[r2SCAN with independent particles and G0W0's gap] lithium zinc silicate (space group Pc), gap: G0W0, wavelength: 589, thickness: 500: spread of the onset of absorption between polarisations = 0.20 eV, absorption coefficient at 589 nm = 0.00 per μm, electronic permittivity by independent particles = 2.56, Abbe number = 83.7
[r2SCAN with independent particles and HSE06's gap] Ba2IrO6Ta (space group Fm-3m), gap: HSE06, wavelength: 589, thickness: 500: spread of the onset of absorption between polarisations = 0.00 eV, absorption coefficient at 589 nm = 0.00 per μm, electronic permittivity by independent particles = 5.22, Abbe number = 22.7